Simulation summary

r2SCAN meta-GGA run on CaTi4Se8 (space group R-3m) finished: enthalpy of formation = -1.47 eV per atom